Crystal; Space group; System; Functional; Remark; Highest Γ-point phonon frequency [cm-1]
Pd-Zn compound Pd₃Zn₈; C2/m, No. 12; -; PET-OMat-S (machine-learned potential); without LO-TO splitting; 192
Co-Ni-Al compound Co₂NiAl₄; R3̄m, No. 166; -; HSE06 hybrid DFT; without LO-TO splitting; 391
indium gallium antimonide In₂GaSb₃; C2/m, No. 12; -; PET-OMat-S (machine-learned potential); without LO-TO splitting; 139
Ir8Fe; I4/mmm; -; PET-OMat-S (machine-learned potential); without LO-TO splitting; 202
U-Rh-Ga compound URhGa₅; P4/mmm, No. 123; +1.6% [100] uniaxial strain; r2SCAN meta-GGA; without LO-TO splitting; 254
Ta₄B₃P; R3̄m, No. 166; -; PET-MAD-S 1.6 (machine-learned potential); without LO-TO splitting; 662
LuSF; R-3m; +1.12% shear strain between [0001] and [11-20]; DFT (PBEsol); without LO-TO splitting; 461
Ni3PtCu3; R3m; -; EAM (force field); without LO-TO splitting; 292
zirconium iron silicide Zr₂FeSi₂; C2/m, No. 12; -; HSE06 hybrid DFT; without LO-TO splitting; 460
Ba-Hg-In compound BaHgIn; P6₃/mmc, No. 194; -; DFT (PBEsol); without LO-TO splitting; 133
CdSb2; Pa-3; -; DFT (PBEsol); without LO-TO splitting; 150
cesium sodium zinc phosphide CsNaZn₂P₂; P4mm, No. 99; -; MACE-MPA-0 (machine-learned potential); without LO-TO splitting; 272